Simulation summary

Within r²SCAN, Pb$_7$SSe$_5$Te in R3m (+3% uniaxial strain along [0001], other dimensions held) is found to have a calculated direct gap E$_g$,dir of 0.794 eV.